DFT results

With HSE06, we obtain for substitutional ruthenium on the palladium site (RuPd) in PdAl (P2_13, #198) (sublattice concentration 1/16) a N(E) within ~0.4 eV of EF of 0.297 states/eV per atom.
Calculations on substitutional calcium on the strontium site (CaSr) (site 2 of 2) in Sr2CuSi (R3m, #160) (sublattice concentration 1/26) with mTASK yield a N(E) within ~0.4 eV of EF of 0.425 states/eV per atom.
With vdW-DF2, we obtain for G-phase MnAl12 a N(E) within ~0.4 eV of EF of 0.342 states/eV per atom.
With r2SCAN+SOC, we obtain for a neutral vacant zirconium site (VZr) in Hf2ZrAl (P4/mmm, #123) (cell size N_atoms = 32) a N(E) within ~0.4 eV of EF of 0.821 states/eV per atom.
With N12, we obtain for LaZnAsN (P6_3mc, #186) a N(E) within ~0.4 eV of EF of 0.841 states/eV per atom.
With SCAN, we obtain for CaScSb (P4/nmm, #129) a N(E) within ~0.4 eV of EF of 0.839 states/eV per atom.
Calculations on substitutional zirconium on the hafnium site (ZrHf) in Hf2Ta2AlC3 (P6_3/mmc, #194) (Zr doping level: 6.25%) with r2SCAN+SOC yield a N(E) within ~0.4 eV of EF of 0.243 states/eV per atom.
Calculations on substitutional indium on the gallium site (InGa) in RhCoZnGa (F-43m, #216) (sublattice concentration 1/8) with HSE06 yield a N(E) within ~0.4 eV of EF of 0.301 states/eV per atom.
With PBEsol, we obtain for substitutional cobalt on the manganese site (CoMn) in SrMnNiAs2 (I-4m2, #119) (sublattice concentration 1/5) a N(E) within ~0.4 eV of EF of 0.764 states/eV per atom, a spin polarisation near the Fermi level of 11.63 %, a net spin magnetization integrated over the cell of 9.735 Bohr magnetons and a maximum spin magnetic moment on a single atom of 2.394 Bohr magnetons.
With r2SCAN+rVV10, we obtain for ZrTaIr2 (P4/mmm, #123) a N(E) within ~0.4 eV of EF of 0.669 states/eV per atom.
Calculations on NbMn8Ru3 (P3m1, #156) with SCAN+rVV10 yield a N(E) within ~0.4 eV of EF of 1.035 states/eV per atom.
With BEEF-vdW, we obtain for CrNi5 (P-62m, #189) a N(E) within ~0.4 eV of EF of 1.643 states/eV per atom, a spin polarisation near the Fermi level of 19.39 % and a maximum spin magnetic moment on a single atom of 1.419 Bohr magnetons.
With BEEF-vdW, we obtain for Sn substituting for P (site 3 of 3) in Ga6Al2N5P3 (Cm) (1 in 6) a N(E) within ~0.4 eV of EF of 0.080 states/eV per atom.
With PBEsol, we obtain for a neutral vacant zinc site (VZn) in Ti4ZnN2 (Cmcm, #63) (cell size N_atoms = 42) a N(E) within ~0.4 eV of EF of 0.493 states/eV per atom.
With PBEsol, we obtain for a neutral vacant gallium site (VGa) in Ti2GaC (R-3m, #166) (cell size N_atoms = 64) a N(E) within ~0.4 eV of EF of 0.437 states/eV per atom.
With HSE06, we obtain for WRuNi2 (I-4m2, #119) a N(E) within ~0.4 eV of EF of 0.508 states/eV per atom.
Calculations on substitutional gold on the silver site (AuAg) in Ca4MgAg (P4/mmm, #123) (sublattice concentration 1/4) with LDA yield a N(E) within ~0.4 eV of EF of 0.919 states/eV per atom.
With SOGGA, we obtain for substitutional thallium on the gallium site (TlGa) in MgIn9Ga2 (P4/mmm, #123) (sublattice concentration 1/4) a N(E) within ~0.4 eV of EF of 0.430 states/eV per atom.
Calculations on Mg12Ag2AlGa (Cmmm, #65) with LDA yield a N(E) within ~0.4 eV of EF of 0.385 states/eV per atom.
With rVV10, we obtain for a neutral vacant molybdenum site (Va_Mo) (4-fold site) in Mo3VS4Te4 (Imm2, #44) (cell size N_atoms = 24) (remark: doubtful: it relaxed to a cell whose proportions differ from the given one's by over 8%) a N(E) within ~0.4 eV of EF of 0.421 states/eV per atom.
With LDA (VWN), we obtain for Au2Ga2Sb (P6_3/mmc, #194) a N(E) within ~0.4 eV of EF of 0.364 states/eV per atom.
Calculations on YSc2O4 (Cmcm) with v2-sregTM yield a N(E) within ~0.4 eV of EF of 0.240 states/eV per atom.
Calculations on substitutional platinum on the silver site (PtAg) (site 6 of 6) in Ag2Cu (P3m1, #156) (sublattice concentration 1/24) with HSEsol yield a N(E) within ~0.4 eV of EF of 0.220 states/eV per atom.
With HSE06, we obtain for substitutional aluminum on the germanium site (AlGe) in Fe2Pt5Ge (Pbam, #55) (sublattice concentration 1/4) a N(E) within ~0.4 eV of EF of 0.210 states/eV per atom, a net spin magnetization integrated over the cell of 0.000 Bohr magnetons and a maximum spin magnetic moment on a single atom of 3.606 Bohr magnetons.
Calculations on Zr2CuSi4 (Cmcm) with r2SCAN+SOC yield a N(E) within ~0.4 eV of EF of 0.265 states/eV per atom.
Calculations on Au substituting for Ge in MnCo2Ge (Fm-3m) (1 in 8) with r2SCAN yield a N(E) within ~0.4 eV of EF of 0.448 states/eV per atom, a spin polarisation near the Fermi level of 22.64 %, a net spin magnetization integrated over the cell of 42.99 Bohr magnetons and a maximum spin magnetic moment on a single atom of 3.360 Bohr magnetons.
Calculations on substitutional magnesium on the iridium site (MgIr) in L12 NbIr3 (Mg doping level: 8.33%) with r2SCAN+D3(BJ)-ATM+SOC yield a N(E) within ~0.4 eV of EF of 0.458 states/eV per atom.
Calculations on substitutional cobalt on the nickel site (CoNi) (12-fold site) in TiNi5Si (P4/mmm, #123) (sublattice concentration 1/20) with optB86b-vdW yield a N(E) within ~0.4 eV of EF of 0.243 states/eV per atom.
Calculations on SrAuAs (P-6m2, #187) with vdW-DF3-opt2 yield a N(E) within ~0.4 eV of EF of 0.175 states/eV per atom.
Calculations on TaTi3Mo5 (Cm, #8) with r2SCAN yield a N(E) within ~0.4 eV of EF of 1.049 states/eV per atom and a ΔE_mix vs. Fmmm Ti4Mo5 and Fmmm Ta4Mo5 of 2.644 meV per atom.
Calculations on a neutral vacant lithium site (VLi) (next to 4 Li and 4 Pd) in Li2PdSb (F-43m, #216) (cell size N_atoms = 32) with r2SCAN+SOC yield a N(E) within ~0.4 eV of EF of 0.330 states/eV per atom.
With SG4, we obtain for substitutional tantalum on the hafnium site (TaHf) in HfTiCu (P4/mmm, #123) (sublattice concentration 1/8) a N(E) within ~0.4 eV of EF of 0.768 states/eV per atom.